Computed values

PBEsol predicts that CsFeH$_6$MgRb (P3m1) has a K$_0$ of 22 GPa. rev-vdW-DF2 predicts that Al$_2$MgO$_6$Sn (P$\bar{3}$m1) has a K$_0$ of 88 GPa. PET-OMat-S (machine-learned potential) gives CdMg$_5$S$_6$ (P3m1) a K$_0$ of 55 GPa. PET-OMat-S (machine-learned potential) predicts that Pb$_5$SSe$_3$Te (R3m) has a K$_0$ of 43 GPa. PBEsol gives Co$_8$MoNb$_2$Ta (P3m1) a K$_0$ of 257 GPa. EAM (force field) gives Al$_2$CoTi$_2$ (R3m) a K$_0$ of 90 GPa. PET-OMat-S (machine-learned potential) predicts that cadmium aluminate (CdAl$_2$O$_4$) (Imma) (at the lattice parameters of CdFe$_2$O$_4$) has a K$_0$ of 99 GPa. PBEsol gives W3Ru4Ti (I4/mmm) a K$_0$ of 298 GPa.